First-principles data

Compound  Case  Method  Remark  Apparent activation barrier, referenced to the gas-phase reactant [eV]
loss of one O atom from adsorbed HCOOH to the Mo(321) surface, leaving CHOH* and O*, at a chlorine precoverage of 7.2 atoms per nm²  simulation cell of 1.11 nm² in the surface plane  optB88-vdW//rev-vdW-DF2  the same calculation in rev-vdW-DF2 missed its lab check on clean surfaces' barriers; the layer rearranges into a higher form than its reference, and a lower one may exist; any barrier to entering the layer is left out  -0.70
dissociation of adsorbed CH3CH2OH into adsorbed CH3CH2O and H on CO-precovered Ru(0001) (9.8 CO per nm²)  simulation cell of 1.02 nm² in the surface plane  optB88-vdW//rev-vdW-DF2  the same calculation in rev-vdW-DF2 missed its lab check on clean surfaces' barriers; the barrier may be too high, as the path starts above the reactants' lowest state; any barrier to entering the layer is left out  -0.07
the reaction H2O2* → 2 OH* on Ir(111) precovered with 7.8 Cl per nm²  1.03 nm² cell  RPBE//rev-vdW-DF2  the saddle has no imaginary mode on a rigid slab; the layer rearranges into a higher form than its reference, and a lower one may exist; the search may have missed a lower arrangement of the layer; any barrier to entering the layer is left out; the saddle is mainly another motion than the bond's breaking  0.50